* TlKSiF<sub>6</sub> (#149): r2SCAN shifted to the HSE06 gap ordinary index n<sub>o</sub> at 589 nm (E ⊥ c) 1.48, refractive index for 589 nm light polarised parallel to the c-axis 1.47
* Pb<sub>2</sub>CuO<sub>2</sub>H<sub>2</sub>Cl<sub>3</sub> (#142): r2SCAN+rVV10 shifted to the HSE06 gap ordinary index n<sub>o</sub> at 589 nm (E ⊥ c) 2.08, refractive index for 589 nm light polarised parallel to the c-axis 2.09
* CoMgGeO<sub>4</sub> (#74): r2SCAN+U shifted to the HSE06 gap refractive index n along [100] at λ = 589 nm 1.91, refractive index n<sub>b</sub> at 589 nm 1.88, refractive index for 589 nm light polarised parallel to the c-axis 1.88
* LiLa2AgO2Se2 (P-4m2): r2SCAN shifted to the HSE06 gap ordinary index n<sub>o</sub> at 589 nm (E ⊥ c) 2.57, refractive index for 589 nm light polarised parallel to the c-axis 2.51
* Li2Y2NpS6 (C2/m): r2SCAN shifted to the HSE06 gap refractive index (589 nm, nearly ⊥ ab plane) 2.26, index of refraction at 589 nm along a principal axis tilted 3° from a 2.43, refractive index n<sub>b</sub> at 589 nm 2.43
* Cu<sub>3</sub>K<sub>3</sub>As<sub>2</sub> (#166): r2SCAN shifted to the HSE06 gap ordinary index n<sub>o</sub> at 589 nm (E ⊥ c) 3.58, refractive index for 589 nm light polarised parallel to the c-axis 2.81
* Zn<sub>2</sub>RaO<sub>3</sub> (#139): r2SCAN shifted to the HSE06 gap ordinary index n<sub>o</sub> at 589 nm (E ⊥ c) 2.09, refractive index for 589 nm light polarised parallel to the c-axis 2.07
* KCeCO<sub>7</sub>P (#4): r2SCAN shifted to the HSE06 gap refractive index n<sub>b</sub> at 589 nm 1.79, index of refraction at 589 nm along a principal axis tilted 22° from a 1.85, n(589 nm) at 21° from c 2.06
* PrBiCu2O2S2 (P4mm): r2SCAN shifted to the HSE06 gap ordinary index n<sub>o</sub> at 589 nm (E ⊥ c) 2.98, refractive index for 589 nm light polarised parallel to the c-axis 3.11
* Ra<sub>2</sub>H<sub>2</sub>Po (#139): r2SCAN shifted to the HSE06 gap + SOC ordinary index n<sub>o</sub> at 589 nm (E ⊥ c) 2.66, refractive index for 589 nm light polarised parallel to the c-axis 2.71
* PaInKCl<sub>6</sub> (#163): r2SCAN+rVV10 shifted to the HSE06 gap ordinary index n<sub>o</sub> at 589 nm (E ⊥ c) 1.75, refractive index for 589 nm light polarised parallel to the c-axis 1.72
* Rb3AsF6 (R3): r2SCAN shifted to the HSE06 gap ordinary index n<sub>o</sub> at 589 nm (E ⊥ c) 1.54, refractive index for 589 nm light polarised parallel to the c-axis 1.50
* In<sub>3</sub>GdS<sub>6</sub> (#11): r2SCAN shifted to the HSE06 gap n(589 nm) at 51° from c 2.93, refractive index n<sub>b</sub> at 589 nm 3.01, index of refraction at 589 nm along a principal axis tilted 28° from a 3.16
* orthorhombic inverse perovskite Sr<sub>3</sub>SiO: r2SCAN+rVV10 shifted to the HSE06 gap refractive index n along [100] at λ = 589 nm 3.44, refractive index n<sub>b</sub> at 589 nm 3.48, refractive index for 589 nm light polarised parallel to the c-axis 3.51
* Li2CeTmSe4 (P2/m): r2SCAN shifted to the HSE06 gap refractive index n at 589 nm for polarisation normal to (100) 2.30, refractive index n<sub>b</sub> at 589 nm 2.41, refractive index for 589 nm light polarised parallel to the c-axis 2.42
* PuAc<sub>3</sub>Rb<sub>4</sub>O<sub>8</sub> (#166): r2SCAN shifted to the HSE06 gap ordinary index n<sub>o</sub> at 589 nm (E ⊥ c) 1.96, refractive index for 589 nm light polarised parallel to the c-axis 1.85
* Ga<sub>2</sub>HgCaBr<sub>8</sub> (#148): r2SCAN+rVV10 shifted to the HSE06 gap ordinary index n<sub>o</sub> at 589 nm (E ⊥ c) 1.97, refractive index for 589 nm light polarised parallel to the c-axis 2.00
* Bi<sub>4</sub>PtMg<sub>10</sub> (#87): r2SCAN+rVV10 shifted to the HSE06 gap ordinary index n<sub>o</sub> at 589 nm (E ⊥ c) 4.05, refractive index for 589 nm light polarised parallel to the c-axis 4.24
* K3CuZn2F9 (C2/m): r2SCAN shifted to the HSE06 gap refractive index n<sub>b</sub> at 589 nm 1.47, n(589 nm) at 31° from c 1.47, index of refraction at 589 nm along a principal axis tilted 33° from a 1.50
* strontium zirconate (SrZrO<sub>3</sub>) (#148): r2SCAN shifted to the HSE06 gap ordinary index n<sub>o</sub> at 589 nm (E ⊥ c) 1.96, refractive index for 589 nm light polarised parallel to the c-axis 1.90
* Ag<sub>2</sub>K<sub>3</sub>CsSb<sub>2</sub> (#6): r2SCAN+rVV10 shifted to the HSE06 gap index of refraction at 589 nm along a principal axis tilted 35° from a 2.85, n(589 nm) at 49° from c 3.66, refractive index n<sub>b</sub> at 589 nm 3.88
* SrC<sub>4</sub>O<sub>4</sub>·3H<sub>2</sub>O (#2): r2SCAN+rVV10 shifted to the HSE06 gap index of refraction at 589 nm along a principal axis tilted 22° from a 1.52, n(589 nm) at 19° from c 1.91, RI at 589 nm (vibration direction 42° from b) 1.92
* C<sub>8</sub>H<sub>6</sub>N<sub>2</sub>S<sub>6</sub> (#14): r2SCAN+rVV10 shifted to the HSE06 gap n(589 nm) at 14° from c 2.03, refractive index n<sub>b</sub> at 589 nm 1.46, index of refraction at 589 nm along a principal axis tilted 20° from a 1.83
* WO3 (P-421m): r2SCAN shifted to the HSE06 gap ordinary index n<sub>o</sub> at 589 nm (E ⊥ c) 2.39, refractive index for 589 nm light polarised parallel to the c-axis 2.29 [experimental value: WO3 (P21/c): refractive index = 2.3, refractive index = 2.5 (single crystal, 298 K, mean of principal indices, modified Chaulnes method)]
* PdCdLa<sub>2</sub>O<sub>6</sub> (#14): r2SCAN shifted to the HSE06 gap n(589 nm) at 51° from c 2.49, index of refraction at 589 nm along a principal axis tilted 16° from a 2.53, refractive index n<sub>b</sub> at 589 nm 2.55
* Au<sub>2</sub>HgSe<sub>2</sub> (#12): r2SCAN+rVV10 shifted to the HSE06 gap n(589 nm) at 27° from c 3.26, refractive index n<sub>b</sub> at 589 nm 3.26, index of refraction at 589 nm along a principal axis tilted 13° from a 4.24
* PaBaBr<sub>6</sub> (#12): r2SCAN+rVV10 shifted to the HSE06 gap refractive index n<sub>b</sub> at 589 nm 1.77, n(589 nm) at 8° from c 1.80, n(589 nm) nearly ⊥ bc 1.81
* V<sub>4</sub>CuLiO<sub>12</sub> (#5): r2SCAN shifted to the HSE06 gap refractive index for 589 nm light polarised parallel to the c-axis 2.38, refractive index n at 589 nm for polarisation normal to (100) 2.58, refractive index n<sub>b</sub> at 589 nm 2.63
* BeGdCsTe<sub>3</sub> (#63): r2SCAN+rVV10 shifted to the HSE06 gap refractive index n along [100] at λ = 589 nm 3.14, refractive index n<sub>b</sub> at 589 nm 2.58, refractive index for 589 nm light polarised parallel to the c-axis 2.83
* YTl<sub>2</sub>RbCl<sub>6</sub> (#146): r2SCAN+rVV10 shifted to the HSE06 gap ordinary index n<sub>o</sub> at 589 nm (E ⊥ c) 1.84, refractive index for 589 nm light polarised parallel to the c-axis 1.81
* C15H19AgBrN3O (P-1): r2SCAN+rVV10 shifted to the HSE06 gap index of refraction at 589 nm along a principal axis tilted 44° from a 1.73, n(589 nm) at 41° from c 1.77, RI at 589 nm (vibration direction 46° from b) 1.82
* YbCaBr<sub>4</sub> (#65): r2SCAN+rVV10 shifted to the HSE06 gap refractive index n along [100] at λ = 589 nm 1.77, refractive index n<sub>b</sub> at 589 nm 1.78, refractive index for 589 nm light polarised parallel to the c-axis 1.81